We ran B3LYP-D4/C-PCM on the third transition state in the aqueous cleavage of the Ti-O bond of Ti(OH)3-OSi(OH)3 (a cluster model of a silicate of Ti) by HF with H3O⁺ (3 further explicit waters, etchant at 1 mol/L, its parts already together, a path on which the metal first binds the new group; at this point: Ti-O breaks) and found that its length of the Ti–O bond to the leaving group is 3.036 Å and its magnitude of the imaginary vibrational frequency is 73 cm-1. We ran B3LYP-D4/C-PCM on the reaction intermediate for cleavage of the Ti–O bond in TiF₃-OTi(OH)₃ (TiO₂ cluster model) by HF in aqueous solution (3 further explicit waters, etchant at 1 mol/L, a path on which the metal first binds the new group; at this point: with the bond whole and a new group other than water on the metal) and found that its length of the Ti–O bond to the leaving group is 1.910 Å. When gaseous TiOI2 (name: diiodooxotitanium) is calculated with ωB97X-D3(BJ), the Ti–O interatomic distance is 1.572 Å, the Ti–I distance (center to ligand) is 2.554 Å, the I-Ti-I bond angle is 129 degrees and the angle subtended at Ti by I and O is 116 degrees. When the protolytic ligand substitution of TiI₄(g) with CH₃CH(CH₃)OH(g) that produces Ti(CH₃CH(CH₃)O)I3(g) and releases HI(g) is calculated with ωB97X-D3(BJ), the Ti-O bond length in the first product (bond formed by the reaction) is 1.71 Å, the first-product Mayer bond order for the newly created Ti–O bond is 1.24, the q_Ti (Hirshfeld, product 1) is 0.30 e, the newly formed H–I bond distance in product 2 is 1.61 Å and the Mayer bond order of the new H-I bond in the second product is 0.99. We ran ωB97X-D3(BJ) on gaseous Ti(OEt) (name: ethoxotitanium) (remark: a ground state's spin is unsure) and found that its Ti–O interatomic distance is 1.822 Å.